Calculated properties

- SrAgZnSn2 (I-4m2): r2SCAN Im ε_inter at ħω = 0.5 eV 11, Im ε_inter at ħω = 0.75 eV 16, Im ε_inter at ħω = 1 eV 11, Im ε_inter at ħω = 1.25 eV 22, Im ε_inter at ħω = 1.5 eV 21, Im ε_inter at ħω = 2 eV 16
- CoPt2Se6 (C2/m): r2SCAN+rVV10 Im ε_inter at ħω = 3 eV 15, Im ε_inter at ħω = 5 eV 4.4
- Zr2CuAu (P4mm): r2SCAN Im ε_inter at ħω = 3 eV 16, Im ε_inter at ħω = 5 eV 9.0
- Au₃Zn₅ (Cmmm): r2SCAN Im ε_inter at ħω = 3 eV 7.8, Im ε_inter at ħω = 5 eV 3.4
- CaRhAl₄ (Pmma): r2SCAN Im ε_inter at ħω = 3 eV 19, Im ε_inter at ħω = 5 eV 7.2
- Ca₅AuZn₄ (P4/mmm): r2SCAN Im ε_inter at ħω = 0.5 eV 46, Im ε_inter at ħω = 0.75 eV 17, Im ε_inter at ħω = 1 eV 8.3, Im ε_inter at ħω = 1.25 eV 5.2, Im ε_inter at ħω = 1.5 eV 4.1, Im ε_inter at ħω = 2 eV 4.7
- Pd5PtAu6 (Immm): r2SCAN Im ε_inter at ħω = 0.5 eV 37, Im ε_inter at ħω = 0.75 eV 31, Im ε_inter at ħω = 1 eV 28, Im ε_inter at ħω = 1.25 eV 24, Im ε_inter at ħω = 1.5 eV 21, Im ε_inter at ħω = 2 eV 15
- Ag₅Zn₂Sn (Immm): r2SCAN Im ε_inter at ħω = 0.5 eV 96, Im ε_inter at ħω = 0.75 eV 63, Im ε_inter at ħω = 1 eV 35, Im ε_inter at ħω = 1.25 eV 24, Im ε_inter at ħω = 1.5 eV 24, Im ε_inter at ħω = 2 eV 16
- CaIr₁₂B₆ (R3̄m): r2SCAN Im ε_inter at ħω = 0.5 eV 79, Im ε_inter at ħω = 0.75 eV 42, Im ε_inter at ħω = 1 eV 32, Im ε_inter at ħω = 1.25 eV 27, Im ε_inter at ħω = 1.5 eV 29, Im ε_inter at ħω = 2 eV 27
- LaRuGeF (P4/nmm): r2SCAN Im ε_inter at ħω = 0.5 eV 1.2, Im ε_inter at ħω = 0.75 eV 7.7, Im ε_inter at ħω = 1 eV 17, Im ε_inter at ħω = 1.25 eV 28, Im ε_inter at ħω = 1.5 eV 11, Im ε_inter at ħω = 2 eV 14
- BaIrGe₃ (I4mm): r2SCAN Im ε_inter at ħω = 3 eV 15, Im ε_inter at ħω = 5 eV 9.7
- Mg₃PtAl₃Si₂ (P6̄2m): r2SCAN Im ε_inter at ħω = 3 eV 29, Im ε_inter at ħω = 5 eV 7.7
- Sr₃Mg₂In₉ (Immm): r2SCAN Im ε_inter at ħω = 0.5 eV 56, Im ε_inter at ħω = 0.75 eV 33, Im ε_inter at ħω = 1 eV 29, Im ε_inter at ħω = 1.25 eV 28, Im ε_inter at ħω = 1.5 eV 32, Im ε_inter at ħω = 2 eV 28
- HfZrSb (P4/nmm): r2SCAN Im ε_inter at ħω = 0.5 eV 52, Im ε_inter at ħω = 0.75 eV 29, Im ε_inter at ħω = 1 eV 27, Im ε_inter at ħω = 1.25 eV 23, Im ε_inter at ħω = 1.5 eV 17, Im ε_inter at ħω = 2 eV 20
- Sc₂Mg₃Zn₃ (R3m): r2SCAN Im ε_inter at ħω = 0.5 eV 29, Im ε_inter at ħω = 0.75 eV 21, Im ε_inter at ħω = 1 eV 35, Im ε_inter at ħω = 1.25 eV 33, Im ε_inter at ħω = 1.5 eV 19, Im ε_inter at ħω = 2 eV 17
- Y₃ScIn₄ (P4/mmm): r2SCAN Im ε_inter at ħω = 3 eV 12, Im ε_inter at ħω = 5 eV 6.8
- NiRhIn2 (P4/mmm): r2SCAN Im ε_inter at ħω = 3 eV 8.8, Im ε_inter at ħω = 5 eV 7.7
- CaZrZn₁₇ (R3m): r2SCAN Im ε_inter at ħω = 3 eV 25, Im ε_inter at ħω = 5 eV 5.1
- La₂CoZnIn (P4/mmm): r2SCAN Im ε_inter at ħω = 3 eV 10, Im ε_inter at ħω = 5 eV 6.5
- YGa₄ (Imma): r2SCAN Im ε_inter at ħω = 0.5 eV 131, Im ε_inter at ħω = 0.75 eV 69, Im ε_inter at ħω = 1 eV 58, Im ε_inter at ħω = 1.25 eV 59, Im ε_inter at ħω = 1.5 eV 56, Im ε_inter at ħω = 2 eV 38
- Y₆As₂P₃Te (C2/m): r2SCAN Im ε_inter at ħω = 3 eV 9.2, Im ε_inter at ħω = 5 eV 9.2
- YPt₄ZnAl₂ (R3̄m): r2SCAN Im ε_inter at ħω = 0.5 eV 31, Im ε_inter at ħω = 0.75 eV 48, Im ε_inter at ħω = 1 eV 38, Im ε_inter at ħω = 1.25 eV 38, Im ε_inter at ħω = 1.5 eV 29, Im ε_inter at ħω = 2 eV 21
- Ba₂Ni₃ (P3̄m1): r2SCAN+rVV10 Im ε_inter at ħω = 3 eV 7.9, Im ε_inter at ħω = 5 eV 3.3
- ScTi₂AuN (P4/mmm): r2SCAN Im ε_inter at ħω = 3 eV 11, Im ε_inter at ħω = 5 eV 6.9